Calculated properties

crystal & symmetry & system & theory & mean surface energy [J/m²] & mean tensile surface stress averaged over directions [N/m] \\
\hline
rhombohedral ScInSe$_2$ & R3m, No. 160 & (01-12) facet, terminated by half a plane of In over Se & r2SCAN+rVV10 & 0.55 & 0.4 \\